DFT results

According to OFR2, L12 ScRh3 has a density of states within about 0.2 eV of the Fermi energy of 0.894 states/eV per atom and an avg. Fermi velocity v_F of 4.042 10⁵ m/s.
At the r2SCAN meta-GGA level, the (001) surface of Nb4Ru (C2/m) (8.5 Å film) shows a density of states within about 0.2 eV of the Fermi energy of 0.924 states/eV per atom.
At the r2SCAN+rVV10+SOC level, ZnInF6 (11-20) (R-3, No. 148) (film 5.3 angstroms in thickness) shows a density of states within about 0.2 eV of the Fermi energy of 1.021 states/eV per atom.
At the HSE06 hybrid DFT level, a freestanding sheet of ZrMoTe4 (Cm, No. 8) (2-layer stack) (remark: doubtful: the average over energy may be far from the value at the Fermi level itself, and can even change the other way) shows a density of states within about 0.2 eV of the Fermi energy of 0.284 states/eV per atom.
At the r2SCAN+rVV10 level, Mg5Ni (P4/mmm, No. 123) shows a density of states within about 0.2 eV of the Fermi energy of 0.395 states/eV per atom.
According to r2SCAN meta-GGA, a film with its surfaces parallel to the (110) planes of Fe2CuAl3 (around 8 Å in thickness) has a density of states within about 0.2 eV of the Fermi energy of 0.479 states/eV per atom, a spin polarization P close to the Fermi level of -39.93 % and a largest single-site spin moment (m_max) of 2.625 μB.
According to HISS, the (100) surface of SrIn5 (Cmmm) (9.4 Å film) has a density of states within about 0.2 eV of the Fermi energy of 0.467 states/eV per atom.
At the BLYP level, the (11-20) surface of WB2 (R-3m) (9.0 Å film) shows a density of states within about 0.2 eV of the Fermi energy of 0.396 states/eV per atom.
At the rev-vdW-DF2 level, a film with its surfaces parallel to the (11-20) planes of NbRuCo (around 8 Å in thickness) shows a density of states within about 0.2 eV of the Fermi energy of 0.799 states/eV per atom.
According to r2SCAN+SOC, SrMgAu5 (I-4m2, No. 119) has a density of states within about 0.2 eV of the Fermi energy of 0.338 states/eV per atom.
According to HSE06 hybrid DFT, La3In2 (010) (Immm, No. 71) (film 3.7 angstroms in thickness) has a density of states within about 0.2 eV of the Fermi energy of 1.018 states/eV per atom.
At the SOGGA level, MoAl (100) (P4/nmm, No. 129) (film 4.8 angstroms in thickness) shows a density of states within about 0.2 eV of the Fermi energy of 0.847 states/eV per atom.
At the HSE06 hybrid DFT level, Pd2AsTe (010) (P21/c, No. 14) (film 6.4 angstroms in thickness) shows a density of states within about 0.2 eV of the Fermi energy of 0.408 states/eV per atom.
At the DFT (PBEsol) level, NbCrP (10-10) (P-62m, No. 189) (film 11.0 angstroms in thickness) shows a density of states within about 0.2 eV of the Fermi energy of 0.736 states/eV per atom, a spin polarization P close to the Fermi level of -16.42 % and a largest single-site spin moment (m_max) of 0.870 μB.
At the WC level, Nb2Mo (I4/mmm, No. 139) shows a density of states within about 0.2 eV of the Fermi energy of 0.920 states/eV per atom and an avg. Fermi velocity v_F of 5.222 10⁵ m/s.
According to DFT (PBEsol), Zr3Rh2AuAl3 (P-62m, No. 189) has a density of states within about 0.2 eV of the Fermi energy of 0.379 states/eV per atom, a Voigt–Reuss–Hill shear modulus of 61.07 GPa, a Young's modulus E in the Hill approximation of 161.9 GPa, an elastic modulus C11 of 246.4 GPa, an elastic modulus C12 of 97.52 GPa and an elastic modulus C13 of 136.0 GPa.
According to r2SCAN meta-GGA, CrCo5 (100) (C2/m, No. 12) (film 11.0 angstroms in thickness) (remark: doubtful) has a density of states within about 0.2 eV of the Fermi energy of 0.896 states/eV per atom, a spin polarization P close to the Fermi level of -40.93 % and a largest single-site spin moment (m_max) of 2.994 μB.
According to r2SCAN meta-GGA, a film with its surfaces parallel to the (101) planes of ScZrSe (thickness ≈ 10 Å, indices referred to the ordered cell, Y substituted for the outermost Sc) has a density of states within about 0.2 eV of the Fermi energy of 0.832 states/eV per atom.
According to LDA+SOC, the (10-10) surface of PdAuSb2 (P-3m1) (7.4 Å film) has a density of states within about 0.2 eV of the Fermi energy of 0.541 states/eV per atom.
At the HSEsol level, ordered Ag3In0.5Al0.5 (11-20) (R-3, No. 148) (film 7.6 angstroms in thickness) shows a density of states within about 0.2 eV of the Fermi energy of 0.289 states/eV per atom.
At the r2SCAN+SOC level, Ti4Mo3 (001) (C2/m, No. 12) (film 10.4 angstroms in thickness) shows a density of states within about 0.2 eV of the Fermi energy of 1.087 states/eV per atom.
At the DFT (PBEsol) level, LaNiAu2 (010) (Cmcm, No. 63) (film 14.6 angstroms in thickness) shows a density of states within about 0.2 eV of the Fermi energy of 0.603 states/eV per atom.
At the optB88-vdW level, Nb6VPd (100) (I4/mmm, No. 139) (film 6.9 angstroms in thickness) shows a density of states within about 0.2 eV of the Fermi energy of 1.281 states/eV per atom.
According to r2SCAN meta-GGA, RuCoNiAl (I-4m2, No. 119) has a density of states within about 0.2 eV of the Fermi energy of 0.735 states/eV per atom, an avg. Fermi velocity v_F of 3.338 10⁵ m/s, a spin polarization P close to the Fermi level of -48.56 % and a largest single-site spin moment (m_max) of 1.805 μB.
At the r2SCAN+SOC level, the (11-20) surface of SrPtAs (P-6m2) (6.4 Å film) shows a density of states within about 0.2 eV of the Fermi energy of 0.913 states/eV per atom.
At the DFT-LDA level, MoCoNi2Si5 (100) (Imm2, No. 44) (film 7.6 angstroms in thickness) shows a density of states within about 0.2 eV of the Fermi energy of 0.496 states/eV per atom.
At the HSE06 hybrid DFT level, Ta4Pt5Zn (101) (P4/mmm, No. 123) (film 8.3 angstroms in thickness) shows a density of states within about 0.2 eV of the Fermi energy of 0.455 states/eV per atom.
According to HSE06 hybrid DFT, the (010) surface of CrCoP (Pnma) (3.5 Å film) has a density of states within about 0.2 eV of the Fermi energy of 0.205 states/eV per atom, a spin polarization P close to the Fermi level of 91.91 % and a largest single-site spin moment (m_max) of 3.348 μB.
According to HSE06 hybrid DFT, the (101) surface of Hf4FePt (P4/mcc) (4.2 Å film) has a density of states within about 0.2 eV of the Fermi energy of 0.793 states/eV per atom.
According to PBEsol+U, a film with its surfaces parallel to the (001) planes of MgY2Se3 (approximately 9 Å thick, indexed in the unit cell of the ordered structure) has a density of states within about 0.2 eV of the Fermi energy of 0.537 states/eV per atom.
At the TM level, PdAg4Sn (C2/m, No. 12) shows a density of states within about 0.2 eV of the Fermi energy of 0.324 states/eV per atom.
At the DFT (PBEsol) level, YSc2N (11-20) (R-3m, No. 166) (film 8.1 angstroms in thickness) shows a density of states within about 0.2 eV of the Fermi energy of 1.042 states/eV per atom.